formula  symmetry  case  theory  remark  result
dissociative electron attachment to gas-phase MoHF4 yielding H⁻ and MoF4  -  -  CCSD(T)//ωB97X-D3(BJ)  not checked against measurements  thermochemical threshold at 0 K 1.09 eV
amorphous SiO2 surface bearing 4.1 OH per square nanometre  -  etch step (*O)3Si(OH) + H2O(g) + H2O(g) → (*O)2Si(OH)2 + *OH + H2O(g) (H2O breaking the Si-O back bond, with a second H2O as the proton's relay), reactant-state bonds at one Si centre: r(Si–O) = 1.59/1.61/1.64/1.65 Å, cell area = 1.45 nm²  r2SCAN+rVV10  this method missed its lab check on barriers; a higher saddle may lie on the way; one patch of a glass that a learned potential made; one site of one small amorphous model; the surface is metastable, as it has a lower form  ΔE‡ relative to the adsorbed state 1.30 eV; transition-state energy vs. reactants at infinite separation -0.07 eV; reverse barrier from the adsorbed products 1.65 eV
H2O(a) → OH(a) + H(a) on the Al-terminated (110) face of Al3Ti  -  -  harmonic transition-state theory on rev-vdW-DF2  this method missed its lab check on barriers  log10 of the forward rate coefficient in s⁻¹ at 200 °C 8.1; log10 of the forward rate coefficient in s⁻¹ at 300 °C 8.8; log10 of the forward rate coefficient in s⁻¹ at 400 °C 9.3; log10 of the reverse rate constant in s⁻¹ at 300 °C, per site at unit coverages 1.0; log10 of the reactive sticking probability at 300 °C -2.2
Zr-doped SrTiO3 perovskite (6 Zr replacing Ti per 8 f.u.)  -  SQS, no configurational averaging, zero stress, space group: P21, pseudocubic axes: a ≤ b ≤ c  PBEsol on r2SCAN+rVV10 geometries  this method missed its lab check  electronic contribution to the permittivity along a 4.95; ion-clamped dielectric constant along b 4.97; c-axis electronic dielectric constant 4.81
interstitial O in the subsurface of Al/Sc-terminated Al3Sc(111)  -  O coverage 4.6 atoms/nm² (4 per cell), most weakly bound atom at its most stable subsurface site within 2.15 Å of the surface, the rest staying adsorbed  r2SCAN+rVV10 on rescaled rev-vdW-DF2 geometries  the same calculation in rev-vdW-DF2 missed its lab check on pure metals  energy referenced to oxygen adsorbed on the surface 0.72 eV
the aqueous cleavage of the Si-Si bond of SiH(OSiH3)(SiH3)-SiH3 (a cluster model of silicon's native oxide) by water  -  3 further explicit waters, in pure water, associative path  ωB97M-V/C-PCM//B3LYP-D4  this method missed its lab check  G(reactant complex) − G(separated reactants) at 25 °C 30.0 kJ/mol; free energy of the Si–O bond-forming transition state TS1 relative to the isolated reactants at 25 °C 90.1 kJ/mol; ΔG of the first intermediate (adduct) vs. separated reactants at 25 °C 86.8 kJ/mol; G_rel of intermediate 2 (adduct, 25 °C, reference: reactants at infinite separation) 100.6 kJ/mol; Gibbs energy of the third transition state relative to the separated reactants (Si-Si breaks and 2 H transfers, 25 °C) 118.2 kJ/mol; ΔG of the product complex vs. separated reactants (25 °C) -77.7 kJ/mol
interstitial H near the pseudomorphic Al0.25Ga0.75N/GaN(0001) interface  -  2.5 Å into the Al0.25Ga0.75N from interface 1, the Ga face, (0001), of GaN against Al0.25Ga0.75N, bonded to 1 Ga + 1 N at charge +1, bonded to 1 Al + 2 Ga at charge -1  DFT-r2SCAN  one site in one model; its depth differs with its charge; the same calculation in HSE06 missed its lab check  effective Hubbard correlation energy U of the defect at charge 0 -1.50 eV
a 2-atom Ir cluster on bare C54-TiSi2(001)  -  lowest form found, including any reaction with the surface  DFT-PBEsol  the same calculation in r2SCAN+rVV10 missed its lab check; may include a change of the surface itself; it reacts with the surface, and a lower structure may well be missing; the thin slab distorts; the surface is metastable, as it has a lower form  binding energy per atom relative to isolated adatoms (positive = bound) -0.12 eV; formation energy per metal atom (reference: bulk metal) -0.78 eV; binding energy per atom relative to free atoms (positive = bound) 9.15 eV
the reaction Ru(Cp)* → Ru(cyclo[CCHCHCHCH])* + H* on Ru(0001)  -  -  optB88-vdW//rev-vdW-DF2  this method puts whole depositions too far uphill  ΔE of reaction with adsorbates at infinite separation 0.02 eV
PdCu4  P42/m  r2SCAN lattice parameters and atomic positions  r2SCAN with spin–orbit coupling + Boltzmann transport with a constant mean free path  the same calculation in r2SCAN missed its lab check  ordinary Hall coefficient R0 at 295 K in a weak field parallel to a (negative for electron-like carriers) -1.27 ×10⁻¹⁰ m³/C; ordinary Hall coefficient R0 in the low-field limit (T = 295 K, H ∥ c, negative for electrons) 1.96 ×10⁻¹⁰ m³/C; orientationally averaged weak-field ordinary Hall coefficient at 295 K -0.194 ×10⁻¹⁰ m³/C
lone ruthenium adatom on a pseudomorphic Ni monolayer film on Cu(100)  -  -  transition-state theory on PBEsol  not checked against measurements; the adatom is metastable, as it's lower once it enters or rearranges the surface; the added element's arrangement is assumed  adatom hop rate per path along the easy diffusion direction at 25 °C 2.1e-09 s⁻¹; adatom hop rate per path along the easy diffusion direction at 100 °C 3.9e-05 s⁻¹; adatom hop rate per path along the easy diffusion direction at 250 °C 2.9 s⁻¹; adatom hop rate per path along the easy diffusion direction at 400 °C 1400 s⁻¹
surface-hydroxylated m-HfO2(-111) (2.3 OH_t and 2.3 OH_br per nm²)  -  F atom (bonded to C; one of 3 alike) of intact adsorbed CF4, θ = 0.76 nm⁻²  r2SCAN on r2SCAN+rVV10 geometries  -  Bader charge on F in the ground state -0.65 e; q_Bader(F) with the core hole (hole charge included) 0.08 e; extra electrons in the adsorbate's Bader volumes with the core hole relative to the ground state (overestimate of charge transfer) 0.05; CLS_max − CLS_min for F 1s over like atoms (initial state) 0.10 eV
clean Si(001)-(2×1) surface, εxx = εyy = +1.5%  -  neutral Ge atom on Si's site, lateral cell area of 2.44 nm²  HSE06-D3(BJ)//r2SCAN+rVV10  r2SCAN+rVV10 missed its lab check  segregation energy from the ninth to the top atomic layer, negative if favourable -0.31 eV; ΔE_seg (L9 → L2), <0 favourable -0.02 eV; E_seg(9→3), inter-row site, negative = favourable -0.05 eV; ΔE_seg (L9 → L3, sub-dimer-row site), <0 favourable 0.06 eV; ΔE(9→4) between dimer rows, negative when favorable -0.04 eV; E_seg(9→4), site below a dimer row, negative = favourable 0.03 eV
perovskite modification of BaSnO3  -  (001) film at 0% biaxial strain, space group Pm-3m  r2SCAN+rVV10  not checked against measurements  average Ba–ligand bond length 2.914 angstrom; length of the shortest bond to any barium atom 2.914 angstrom; ECN of Ba 12.0; maximum displacement d_max of Ba from its ideal site 0.00 angstrom; average Sn–ligand bond length 2.060 angstrom; length of the shortest bond to any tin atom 2.060 angstrom
indium phosphide  F-43m  ordered alloy with Ga substituting for 1 of 8 In atoms, F-43m In7GaP8 cell, zero net charge, (111)[11-2] shear deformation with all other strains free to relax  DFT-r2SCAN  -  relative change in shear-plane spacing at 21% shear strain -0.3 %; relative change in shear-plane spacing at 24.5% shear strain -0.5 %; relative change in shear-plane spacing at 28% shear strain -0.8 %; relative change in shear-plane spacing at 31.5% shear strain -1.1 %; relative change in shear-plane spacing at 35% shear strain -1.5 %; relative change in shear-plane spacing at 38.5% shear strain -1.9 %
silicon  Fd-3m  Se_Si at the (111) extrinsic stacking fault, in the q = 0 charge state  HSE06 on r2SCAN geometries (VASP)  not checked against measurements  segregation energy at the site closest to the fault plane (negative = bound) -0.094 eV; minimum segregation energy among sites near the fault, negative if attractive -0.118 eV
gas-phase reaction SnCl(OH)3 → Sn(OH)3 + Cl  -  -  a collision-limit estimate on ωB97M-V//PBE0-D3(BJ)  not checked against measurements  log10 of an upper bound on the high-pressure rate constant in s⁻¹ at 200 °C -23.8; log10 of an upper bound on the high-pressure rate constant in s⁻¹ at 300 °C -16.8; log10 of an upper bound on the high-pressure rate constant in s⁻¹ at 400 °C -11.9
first transition state in the aqueous cleavage of the Ga-O bond of Ga(OH)2(H2O)-OSn(OH)3 (a cluster model of an oxide of In, Ga, Zn or Sn, such as IGZO or ITO) by HCl  -  3 further explicit waters, etchant at 1 mol/L, its parts already together, a path on which the metal first binds the new group; at this point: Ga-Cl forms and H transfer  B3LYP-D4/C-PCM  -  length of the Ga–O bond to the leaving group 1.925 angstrom; magnitude of the imaginary vibrational frequency 670 cm-1; incipient Ga–Cl bond length 3.437 angstrom; forming bond–leaving group bond angle 62 degrees
bare Cu2O(111)  -  ordered monolayer of the carboxylic acid C11H5F17O2 (R-COOH → RCOO* + H*, R = 1H,1H,2H,2H-perfluorodecyl, H* on a surface anion), 1.61 molecules per nm², 1 per cell  rev-vdW-DF2  a non-stoichiometric surface may be more stable; protons moved, so the layer isn't quite the equation's product; includes a rearrangement of the surface; the reference surface relaxed to a lower form  number of tail bonds in the gauche conformation 0 per cell; ⟨N_bonds⟩ (molecule–surface) 1 per molecule; O–Cu adsorption bond length (O of the molecule, Cu of the surface) 1.87 angstrom
clean (001)-oriented slab of monoclinic WO3  -  etch step NF3(g) → 2 F (each on 1 W) + NF (on 1 O) (NF3 breaking its N-F bond), A = 1.08 nm² per surface cell  transition-state theory on ωB97M-V//r2SCAN+rVV10  not checked against measurements  base-10 logarithm of the forward rate per unoccupied site in s⁻¹, from the gas at 1 Torr, 25 °C -14.7; base-10 logarithm of the forward rate per unoccupied site in s⁻¹, from the gas at 1 Torr, 250 °C -7.9; base-10 logarithm of the forward rate per unoccupied site in s⁻¹, from the gas at 1 Torr, 600 °C -4.0; log10 k_ads→TS (s⁻¹) at 25 °C, adsorbed state as reactant -10.2; log10 k_ads→TS (s⁻¹) at 250 °C, adsorbed state as reactant -0.6; log10 k_ads→TS (s⁻¹) at 600 °C, adsorbed state as reactant 4.6
tantalum arsenide  I41md  isolated [100] nanowire with a diameter of 0.62 nm, made, modeled as a periodic Ta3As3 cell of 6 atoms  DFT-r2SCAN  -  density of states at the Fermi level 0.710 states/(eV atom)
amorphous-phase In2O3  -  In atom (bonded to 6 O; to 5 O without the defect; 3.70 Å from the defect) at an O vacancy holding two H (charge +2; as one H on metal and a hydroxyl; the missing O was bonded to 4 In; nearest metals In at 1.9 Å, In at 2.2 Å, In at 2.3 Å, In at 2.5 Å and In at 3.7 Å)  DFT-r2SCAN  such values missed their lab check, which had only other elements; a learned potential made the glass  C_Q (e²qQ/h) of ¹¹⁵In -320 MHz; EFG asymmetry parameter η 0.72
Y interstitial in a-Ru50Ta50  -  relaxation started from the biggest holes in the network, averaged over sites  RPBE on r2SCAN geometries  the same calculation in r2SCAN missed its lab check; a learned potential made the glass; single hops understate the barrier to diffusion  lowest barrier for a single hop 1.82 eV
gaseous Se(OMe)2  -  name: dimethoxoselenium  ωB97M-V//ωB97X-D3(BJ)  not checked against measurements  VIE 8.69 eV; adiabatic IP 8.23 eV; AEA 0.75 eV